rVV10 gives CuF3 (C2/m) a lowest optical-branch frequency at the BZ center (negative for an imaginary mode) of 147.2 cm⁻¹. r²SCAN predicts that PtPdIn (C2/m) (+3.6% shear strain between [010] and [001]) has a lowest optical-branch frequency at the BZ center (negative for an imaginary mode) of 68.70 cm⁻¹. MACE-MPA-0 (machine-learned potential) predicts that RuPt (P4/mmm) (+1.8% shear strain between [100] and [001]) has a lowest optical-branch frequency at the BZ center (negative for an imaginary mode) of 136.2 cm⁻¹. GGA-PBEsol predicts that Sc2Rh4Cu2B (I4/mmm) has a lowest optical-branch frequency at the BZ center (negative for an imaginary mode) of 111.2 cm⁻¹. r²SCAN predicts that HgPdAu6 (I4/mmm) has a lowest optical-branch frequency at the BZ center (negative for an imaginary mode) of 48.44 cm⁻¹. GGA-PBEsol predicts that Ti2MoGeSi5 (C2) has a lowest optical-branch frequency at the BZ center (negative for an imaginary mode) of 130.1 cm⁻¹, a λ of 0.231 and a 300 K electron mean free path of 14.33 nm. GGA-PBEsol predicts that Cu3PSe4 (P-43m) has a lowest optical-branch frequency at the BZ center (negative for an imaginary mode) of 57.65 cm⁻¹, an average κL at 300 K of 3.912 W/m·K and a direction-averaged lattice contribution to the thermal conductivity at 300 K with every element isotopically pure of 3.958 W/m·K. r²SCAN gives Ba2HfFeO6 (Fm-3m) a lowest optical-branch frequency at the BZ center (negative for an imaginary mode) of 127.6 cm⁻¹.